r2SCAN meta-GGA predicts that BaMg2Zn2 (#139) has a mass per unit volume of 4.04 g cm⁻³, a cohesion energy of 1.83 eV/atom and an electronic DOS g(EF) of 0.683 per eV per atom. r²SCAN+rVV10 predicts that TiTa2Tc (#216) has a heat of formation of -0.2 eV/atom. r2SCAN meta-GGA gives Mn4GeS8 (#22) a site magnetic moment (max.) of 3.44 μB, a μ_0M_s of 0.00 T and an energy change from FM to the most stable non-FM ordering of -54 meV per magnetic atom. HSE06 hybrid DFT predicts that KAgSe (#129) has a heat of formation of -0.8 eV/atom. r²SCAN+rVV10 predicts that UNCl (#166) (remark: the magnetic order is undecided) has a magnitude of the spin polarisation of the Fermi-level density of states of 100 % and an energy change from FM to the most stable non-FM ordering of 0.3 meV per magnetic atom. r²SCAN+rVV10 gives orthorhombic Li2NiO2 (temperature: 300) a relative weight of four-phonon processes in the scattering of heat-conducting phonons at 300 K (r2SCAN Boltzmann transport) of 6 % and a phonon mean free path at which the normalized cumulative κL reaches 0.5 (BTE with r2SCAN, T = 300 K) of 49.8 nm. r2SCAN meta-GGA gives CaFe2PtO6 (Pbca) a heat of formation of -1.7 eV/atom. r2SCAN meta-GGA gives Y3Mn2N5 (#71) a total magnetic moment per atom of 0.0 μB per atom. r2SCAN meta-GGA gives UTa4N5 (#194) a volume per atom of 11 A^3/atom. r²SCAN+U+rVV10 gives Mn3F8 (C2/m) a heat of formation of -2.8 eV/atom. r²SCAN+rVV10 gives FeHfCl6 (#148) a heat of formation of -1.8 eV/atom. r2SCAN meta-GGA predicts that Ca2InTaO6 (#87) has a total magnetic moment per atom of 0.0 μB per atom. r2SCAN meta-GGA gives LiV3O6 (#2) a mass per unit volume of 4.57 g cm⁻³, a cohesion energy of 5.82 eV/atom and an electronic DOS g(EF) of 0.241 per eV per atom. r²SCAN+U gives Lu2FeO5 (#15) a mass per unit volume of 8.48 g cm⁻³ and a decomposition energy ΔEd (compound minus competing phases) of 102 meV per atom. r2SCAN meta-GGA gives MnCoRhGa (#216) a heat of formation of -0.4 eV/atom. r2SCAN meta-GGA gives BaSb2O4 (#15) a heat of formation of -1.9 eV/atom. r2SCAN meta-GGA predicts that CdReF6 (#148) has a mass per unit volume of 5.88 g cm⁻³ and a cohesion energy of 4.12 eV/atom. r²SCAN+rVV10 gives TlIrSe3 (Cmcm) a volume per atom of 24 A^3/atom. GGA-PBE predicts that K2PdAs2 (#63) has a mass per unit volume of 3.81 g cm⁻³ and a cohesion energy of 2.80 eV/atom. r2SCAN meta-GGA gives MoZn3 (Pm-3m) a heat of formation of -0.1 eV/atom. HSE06 hybrid DFT gives TlIO4 (I41/a) a volume per atom of 20 A^3/atom. r2SCAN meta-GGA gives Ca6GaSiN2 (#225) a K0 of 58 GPa. r2SCAN meta-GGA gives Cs3PO3Se (#11) a mass per unit volume of 4.45 g cm⁻³, a decomposition energy ΔEd (compound minus competing phases) of -37 meV per atom and a cohesion energy of 4.14 eV/atom. r2SCAN meta-GGA predicts that Sr4HgO5 (#5) has a total magnetic moment per atom of 0.0 μB per atom. GGA-PBE gives Ag6Sn5Se8 (P3m1) a computed band gap Eg of 0.1 eV. r²SCAN+rVV10 gives CaSeO4·2H2O (#15) a mass per unit volume of 2.83 g cm⁻³, a decomposition energy ΔEd (compound minus competing phases) of 3 meV per atom and a cohesion energy of 4.08 eV/atom. In experiments on it, the density is 2.75 g/cm³ (monoclinic). GGA-PBEsol gives orthorhombic BaI2 a fixed-lattice dE_g/dT near 300 K of -1.370 meV/K, an ε∞ (PBEsol) of 4.5, a total (electronic + ionic) dielectric constant calculated with PBEsol of 13.7 and a mean energy of the infrared-active phonon modes at the PBEsol level of 11 meV. r2SCAN meta-GGA predicts that KFeCr2O8 (#12) has a total magnetic moment per atom of 0.0 μB per atom. GGA-PBE predicts that HgAu2I4 (#88) has a computed band gap Eg of 2.3 eV. r²SCAN+rVV10 gives HgBr2 (#36) a total magnetic moment per atom of 0.0 μB per atom. r²SCAN+U+rVV10 predicts that Ga2GeO5 (#9) has a total magnetic moment per atom of 0.0 μB per atom. r²SCAN+rVV10 gives Co(OH)2 (#164) a heat of formation of -1.1 eV/atom. As measured, it has a formation enthalpy of -541 kJ/mol, or -1.12 eV/atom (298 K).